Calculated properties

a-InGaZnO (In:Ga:Zn = 4:2:3), In atom (bonded to 6 O at 2.11 to 2.41 Å), defect-free, quenched sample 6 by LAK on r2SCAN geometries (remark: such values missed their lab check, which had only other elements; a learned potential made the glass) → ¹¹⁵In quadrupolar coupling constant C_Q 215 MHz
a-InGaZnO (In:Ga:Zn = 5:1:6), In atom (bonded to 5 O; 3.45 Å from the defect) at interstitial H (charge -1; as H on metal; nearest metals Zn at 1.6 Å, Zn at 1.7 Å, In at 2.7 Å, In at 3.4 Å and Ga at 3.6 Å) by LAK on r2SCAN geometries (remark: such values missed their lab check, which had only other elements; a learned potential made the glass; usually not the lowest form at this charge; includes a lasting rearrangement of the glass) → ¹¹⁵In quadrupolar coupling constant C_Q 359 MHz
amorphous InGaZnO4 of low density (5.53 g/cm³), In atom (bonded to 5 O and 1 H; to 6 O without the defect; 1.95 Å from the defect) at an O vacancy holding one H (charge -1; as H on metal; the missing O was bonded to 2 In and 1 Zn; nearest metals In at 2.0 Å, In at 2.1 Å, Zn at 2.7 Å, Zn at 3.5 Å and In at 3.6 Å) by DFT (r2SCAN) (remark: such values missed their lab check, which had only other elements; a learned potential made the glass; it may ionize in a larger cell; metals trap two of the electrons, and in HSE06 such forms are almost never as stable as charge +1) → ¹¹⁵In quadrupolar coupling constant C_Q 249 MHz, quadrupolar asymmetry parameter η$_{Q}$ 0.50
In$_{2}$O$_{3}$ in the amorphous state, In atom (bonded to 5 O at 2.00 to 2.50 Å), defect-free, quenched sample 1 by LAK on r2SCAN geometries (remark: such values missed their lab check, which had only other elements; a learned potential made the glass) → ¹¹⁵In quadrupolar coupling constant C_Q -389 MHz
a-In-Ga-O (cation ratio In:Ga = 2:1), In atom (with a share of the trapped electrons; neighbours O at 2.12, 2.14, 2.19, 2.36 and 2.64 Å; nearest metal In at 2.84 Å; 1.74 Å from the defect) at an O vacancy (charge 0; the missing O was bonded to 2 In and 1 Ga; nearest metals In at 1.7 Å, In at 1.7 Å, Ga at 2.6 Å, Ga at 3.1 Å and Ga at 3.3 Å) by DFT (r2SCAN) (remark: such values missed their lab check, which had only other elements; a learned potential made the glass; it may ionize in a larger cell) → ¹¹⁵In quadrupolar coupling constant C_Q 230 MHz, quadrupolar asymmetry parameter η$_{Q}$ 0.69
a-InGaZnO (In:Ga:Zn = 2:3:1), In atom (bonded to 6 O at 2.03 to 2.62 Å), defect-free, quenched sample 2 by r2SCAN with semicore states (remark: such values missed their lab check, which had only other elements; a learned potential made the glass) → ¹¹⁵In quadrupolar coupling constant C_Q -281 MHz
amorphous In-Ga-Zn oxide (In:Ga:Zn = 2:2:1), In atom (bonded to 6 O at 2.04 to 2.62 Å), defect-free, quenched sample 6 by LAK on r2SCAN geometries (remark: such values missed their lab check, which had only other elements; a learned potential made the glass) → ¹¹⁵In quadrupolar coupling constant C_Q 248 MHz
a-InGaZnO (In:Ga:Zn = 10:1:1), In atom (bonded to 6 O at 2.09 to 2.30 Å), defect-free, quenched sample 3 by DFT (r2SCAN) (remark: such values missed their lab check, which had only other elements; a learned potential made the glass) → ¹¹⁵In quadrupolar coupling constant C_Q 187 MHz, quadrupolar asymmetry parameter η$_{Q}$ 0.86